Calculated properties

TaAuZn2 in P4/mmm
functional: r2SCAN meta-GGA
mean Bader atomic volume of tantalum: 17.1 Å3
mean Bader atomic volume of gold: 19.1 Å3
mean Bader atomic volume of zinc: 13.3 Å3

MgKP in P4/nmm
functional: r2SCAN meta-GGA
K/G: 1.51
vl: 5.48 km/s
shear-wave speed cs: 3.25 km/s
mean sound velocity vm: 3.60 km/s
Debye temperature θD: 367 K
minimum lattice contribution to the thermal conductivity: 0.78 W m-1 K-1

FrTaSiS5 in P-1
functional: r2SCAN+rVV10
NN Si–S separation: 2.10 Å
NN Ta–S separation: 2.32 Å
NN Fr–S separation: 3.55 Å

Np2KCs2O7 in P-1
functional: r2SCAN+U
maximum spin moment within an atomic sphere: 1.66 μB